Calculated properties

According to PBEsol at r2SCAN's lattice, the N_{Si}-N_{Si} associate in diamond cubic elemental silicon (charge 0, D3d symmetry, local vibrational mode: the 2nd highest of 2, shared by the defect's N and N, 2-fold degenerate) has a harmonic wavenumber (64-site cell, one k-point) of 669 cm-1.
At the DD-RSH-CAM level, vanadium (V, which isn't a vacancy) on Al's site in wurtzite AlN (P63mc) (remark: less sure for a partly filled d or f shell; this method missed its lab check) shows a transition level above valence band (+2/+1) of 1.38 eV, a transition level below conduction band (+2/+1) of 5.02 eV, a transition level above valence band (+1/0) of 2.38 eV, a transition level below conduction band (+1/0) of 4.01 eV, a transition level above valence band (0/-1) of 5.21 eV and a transition level below conduction band (0/-1) of 1.19 eV.
According to HSE06 ΔSCF on r2SCAN geometries, the metal atom (of those within 4 Å) whose 1s level changes most at interstitial H (charge +1) in a-InGaZnO (In:Ga:Zn = 10:1:1) (remark: not checked against measurements; a learned potential made the glass; some sites aren't minima in HSE06; some sites include a lasting rearrangement of the glass) has a scatter (1σ) of the core-level In 3d binding-energy shift (over 10 sites where that is In) of 0.27 eV.
At the PBE0-D3(BJ) level, the gas-phase reaction MoCl5(PH3) → MoCl5 + PH3 (remark: this method missed its lab check) shows a bond dissociation enthalpy at 298 K of 68.1 kJ/mol and a reaction entropy at 298 K and 1 bar of 130 J/(mol K).
At the PBEsol ΔSCF on r2SCAN+rVV10 geometries level, an S atom (bonded to 2 C, and to Ru of the surface) of intact adsorbed thiophene on pristine Ru(0001) (0.99 nm⁻² coverage) (remark: not checked against measurements; at best metastable, as a reacted form is lower) shows a core-level S 2p3/2 binding-energy shift (relative to S bonded to 2 C in gaseous thiophene, after adding the adsorbate-free surface's work function) of -1.28 eV.
According to scalar-relativistic CCSD(T), the aluminum–sulfur neutral-atom pair in isolation (most stable electronic state found, E = 0 for the dissociated atoms) (remark: not checked against measurements) has an interaction energy (1.5 Å apart) of 3.077 eV, an interaction energy (1.6 Å apart) of -0.080 eV and an interaction energy (1.8 Å apart) of -3.197 eV.
At the PBE0-D3(BJ) level, gaseous [CaMe2]2 shows a dipole moment of 9.25 D, a HOMO energy of -4.86 eV, a theoretical HOMO-LUMO gap of 3.19 eV, a zero-point energy of 347.3 kJ/mol, a standard entropy at 298 K of 497 J/(mol K) and a harmonic wavenumber of the strongest infrared band of 478 cm-1.
According to vdW-DF2, adsorbed SbBr3 on bare Cu(111) (coverage 1.14 per nm², reacted: split into Sb (on Cu) and 3 × Br (on Cu), 3 Br-Sb bonds opened) (remark: the same calculation in r2SCAN+rVV10 missed its lab check; other products may be lower) has a reactive adsorption energy from the gas (negative if exothermic) of -2.24 eV.
According to HSE, the O_{S}-Ta_{Mo} associate in molybdenite (moly disulfide) (#194) (2H polytype, at the measured lattice, charge -1, Cs symmetry, local vibrational mode: the 2nd highest of 3) (remark: may lie within the host's longitudinal optical band) has a harmonic wavenumber of 502 cm-1.
According to BEEF-vdW on rev-vdW-DF2 geometries, an ordered monolayer of the silanetriol C11H26O4Si (O-H* + R-Si(OH)3 → O-Si(OH)2R* + H2O, R = 11-hydroxyundecyl) on silanol-terminated alpha-quartz SiO2(0001) (9.7 OH nm⁻², all geminal) (remark: this kind of calculation missed its lab check; the silanes aren't cross-linked; at one density or more, includes a rearrangement of the surface) has a packing density with the lowest energy per molecule (out of 3.25 and 4.87) of 3.25 molecules/nm².
At the transition-state theory on rev-vdW-DF2//r2SCAN+rVV10 level, the reaction BuSH → SBu* + H* (by S-H scission; BuSH = butanethiol) on bare Ir(111) surface (1.02 nm² surface unit cell, gas-phase pressure of 10 Pa) (remark: this method missed its lab check on sticking probabilities) shows a log10 of the net rate per site in s⁻¹, ignoring competing reactions (150 °C) of 4.4, a log10 of the net rate per site in s⁻¹, ignoring competing reactions (250 °C) of 4.4, a log10 of the net rate per site in s⁻¹, ignoring competing reactions (350 °C) of 4.3 and a log10 of the net rate per site in s⁻¹, ignoring competing reactions (450 °C) of 4.3.
According to HISS, oxygen vacancy (V_O) close to the interface between amorphous HfO2 and amorphous Al2O3 (site in the amorphous Al2O3 film, 1.0 Å off interface 2, bonds to 2 aluminum and 1 hafnium) (remark: one site in one model; shallow levels aren't counted; a lower structure may be missing) has a stable charge with the Fermi level at the VBM of amorphous HfO2 of 2 e and a stable charge with the Fermi level at the CBM of amorphous HfO2 of 0.00 e.
At the r2SCAN ΔSCF on r2SCAN+rVV10 geometries level, a C atom (bonded to O and 2 C, and to O of the surface) of intact adsorbed hexafluoroacetylacetone (enol) on non-crystalline InGaZnO4 carrying 6.9 OH per nm² of surface (0.86 nm⁻² coverage) (remark: its lab check passed, but had no case like this; one small patch, and a learned potential made the glass; the surface is metastable, as it has a lower form; at best metastable, as a reacted form is lower; a bond of the surface opens) shows a core-level C 1s binding energy (from the vacuum level of the adsorbate-free surface, calibrated to one measured line) of 293.52 eV.
At the r2SCAN-D4/SMD//B3LYP-D4 level, the aqueous cleavage of the Si-N bond of Si(NH2)3-NHSi(OH)3 (a cluster model of silicon nitride) by water (3 further explicit waters, in pure water, associative path) (remark: this method missed its lab check; the change with temperature is unreliable; probably overstates the barrier, as another protonated group would leave first; ωB97M-V's Si-N barriers are far below those from measured etch rates) shows a log10 of the Eyring rate per bond in s⁻¹ (80 °C, in pure water) of 5.3 and a log10 of the Eyring rate per bond in s⁻¹ (160 °C, in pure water) of 5.5.
According to r²SCAN, In4Ni2Lu5 (#55) (DFT-r2SCAN optimised structure, c0 < a0 < b0) has a mean Fermi velocity of 4.53 ×10⁵ m/s.
At the r2SCAN on r2SCAN+rVV10 geometries level, intact adsorbed TaCl5 on clean RuAl(110) surface (1.00 nm⁻² coverage) (remark: at best metastable, as a reacted form is lower) shows a work function with the adsorbate of 5.53 eV.
At the PBE0-D3(BJ)//ωB97X-D3(BJ) level, the process SiFClBr2(g) + e⁻ → SiClBr2(g) + F⁺(g) + 2e⁻ (remark: not checked against measurements) shows a thermochemical threshold energy at 0 K of 23.62 eV.
At the scalar-relativistic MP2 level, the beryllium–gallium neutral-atom pair in isolation (most stable electronic state found, E = 0 for the dissociated atoms) (remark: not checked against measurements) shows an interaction energy (0.1 Å apart) of 8754.1 eV, an interaction energy (0.125 Å apart) of 6090.7 eV, an interaction energy (0.15 Å apart) of 4421.9 eV, an interaction energy (0.2 Å apart) of 2516.4 eV, an interaction energy (0.25 Å apart) of 1547.8 eV and an interaction energy (0.3 Å apart) of 1018.3 eV.
According to r2SCAN+rVV10 on rescaled rev-vdW-DF2 geometries, Ru incorporated at one Si lattice site in the uppermost plane of the Si-terminated (111) facet of C54 TiSi2 (axes chosen so that a < b < c) (remark: the same calculation in rev-vdW-DF2 missed its lab check on pure metals; the clean surface is partly reconstructed) has a substitution energy (Ru taken from solid Ru, Si returned to solid Si) of 1.07 eV and a segregation energy (from the like site 4.4 Å deep, negative if this site is favored) of 0.02 eV.
According to r2SCAN with HSE06 band edges, a Sn_{Al} center in ordered In0.125Al0.875N (#8) (ordered alloy structure, 2a position with 4 bonds to N averaging 1.91 Å in the host, μ − μ(element) = 0 eV for Sn and -3.06 eV for Al) (remark: not checked against measurements) has a formation energy with Fermi level at valence band top (charge +1) of -1.71 eV, a formation energy with Fermi level at valence band top (charge -1) of 6.44 eV and a formation energy with Fermi level in mid gap of 0.55 eV.
According to r2SCAN ΔSCF on r2SCAN+rVV10 geometries, an S atom (in C2H5S; bonded to C, and to 3 W of the surface) of the adsorbed product of the step EtSH → SEt* + H* (EtSH dissociates at a bond to H) on pristine W(110) (0.88 nm⁻² coverage) (remark: its lab check passed, but had no case like this; the product may have lower forms) has a core-level S 2p3/2 binding energy (from the Fermi level, calibrated to one measured line) of 162.88 eV.
According to transition-state theory on r2SCAN+rVV10, the reaction Si-CH3 + NH3 → Si-NH2 + CH4 of one molecule with one Si-CH3 bond in a-SiC:H with 42 at.% H (modeled as Si40C44H60) (for one 1.85 Å bond chosen for a low-energy transition state, attacked Si bonded to 4 C, leaving C bonded to 3 H and 1 Si at 105°, 111° and 116° to that bond) (remark: not checked against measurements; the glass is a bond-switching model; no tunnelling or back reaction) has a log10 of the prefactor in s⁻¹ (including the zero-point term, 900 °C) of 12.1.
At the r2SCAN + T-matrix and Boltzmann transport level, Sr on C's site in 3C-SiC (F-43m) (charge +4, no free-carrier scattering, 1e20 defects/cm³) (remark: this method missed its lab check on dopants that give free carriers; the defect's scattering is probably a little low; rough, as an atom is too loosely held to be harmonic) shows a mean phonon-defect scattering rate from the force-constant change alone (2 THz) of 5.9 ns⁻¹, a mean phonon-defect scattering rate from the force-constant change alone (3 THz) of 100 ns⁻¹, a mean phonon-defect scattering rate from the force-constant change alone (4 THz) of 14 ns⁻¹, a mean phonon-defect scattering rate from the force-constant change alone (6 THz) of 40 ns⁻¹, a mean phonon-defect scattering rate from the force-constant change alone (8 THz) of 180 ns⁻¹ and a mean phonon-defect scattering rate from the force-constant change alone (12 THz) of 190 ns⁻¹.
At the TASK on r2SCAN geometries level, SiGe (F-43m) at a substitutional B doping level of 3.7×10²⁰ cm⁻³ (Ge-site dopant fraction x = 1.56%) (chemically ordered alloy, periodic neutral impurities, r2SCAN lattice of the undoped host, spin-orbit coupling neglected) (remark: the same calculation in HSE06 missed its lab check) shows an optical effective mass of the holes of 0.275 m_e and a unscreened plasma energy of 1.36 eV.
According to CCSD(T)//ωB97X-D3(BJ), dissociative ionization of gaseous MnCl(CO)2 to MnCl(CO)⁺ + CO + 2e⁻ by electron impact (remark: not checked against measurements) has a thermochemical threshold energy at 0 K of 7.59 eV.
At the LC-ωPBE-D3(BJ)/SMD//B3LYP-D4 level, the aqueous cleavage of the Si-O bond of Si(OSi(OH)3)F2-OSi(OH)3 (a cluster model of SiO2) by OH⁻ (extra explicit waters: 3, etchant: 1 M, mechanism: associative) (remark: this method missed its lab check) shows a Gibbs energy barrier at 25 °C (largest rise from the reactants or any minimum reached first) of 53.4 kJ/mol and a log10 of the Eyring rate per bond in s⁻¹ (25 °C, 1 mol/L of etchant) of 3.4.
According to r²SCAN, the Ca_{Hf}-N_{O} associate in baddeleyite-type hafnium(IV) oxide (charge +1, at a 3-fold site of O, C1 symmetry, local vibrational mode: the only one, mainly a stretch of O-N) (remark: its lab check passed, but had no case like this) has an isotope shift of the harmonic wavenumber (¹⁵N in place of ¹⁴N at the defect's N) of -25.4 cm-1 and an isotope shift of the harmonic wavenumber (¹⁸O in place of ¹⁶O at an O 1.27 Å from the defect's N) of -34.5 cm-1.
According to r2SCAN+rVV10 on rescaled r2SCAN geometries, an O_{i} center in IrSi (iridium monosilicide) (#62) (p(H2O) = p(H2) = 1 bar, assuming no compound formation) (remark: not checked against measurements) has a log10 of the solubility in O atoms per host atom (100 °C) of -34.0, a log10 of the solubility in O atoms per host atom (400 °C) of -19.7 and a log10 of the solubility in O atoms per host atom (800 °C) of -13.0.
According to r2SCAN+rVV10, the surface formed by adsorbing 14.2 Br per nm² on clean NiSi(010) (Miller indices in the Pnma cell whose shortest axis is b) (1.13 nm^2 surface supercell) (remark: a rebuilt layer, which a real surface needn't reach; the starting surface has a lower form) has a mean Bader charge before the modification (lifted surface Si bonded to 2 Br of the added atoms) of 0.29 e and a mean Bader charge after the modification (lifted surface Si bonded to 2 Br of the added atoms) of 1.17 e.
According to scalar-relativistic PBE0, the oxygen–yttrium neutral-atom pair in isolation (most stable electronic state found, E = 0 for the dissociated atoms) (remark: not checked against measurements) has an interaction energy (0.15 Å apart) of 10303.3 eV, an interaction energy (0.2 Å apart) of 6035.9 eV, an interaction energy (0.25 Å apart) of 3855.1 eV, an interaction energy (0.3 Å apart) of 2539.2 eV, an interaction energy (0.35 Å apart) of 1729.0 eV and an interaction energy (0.4 Å apart) of 1216.6 eV.
According to RPBE//PBE0-D3(BJ), the gas-phase reaction SiHBr3 → SiBr3 + H (remark: not checked against measurements) has a reaction enthalpy at 298 K of 328.4 kJ/mol.
At the r2SCAN + T-matrix and Boltzmann transport level, a Sn_{In} center in zinc-blende indium monoarsenide (defect charge +1, concentration 1e20 cm⁻³, carrier-phonon scattering not included) (remark: this method missed its lab check on dopants that give free carriers; the defect's scattering is probably a little low; the host's gap nearly or wholly closes in this functional) shows a lattice thermal conductivity at 200 K of 35.5 W/(m K), a lattice thermal conductivity at 400 K of 15.7 W/(m K) and a lattice thermal conductivity at 600 K of 9.53 W/(m K).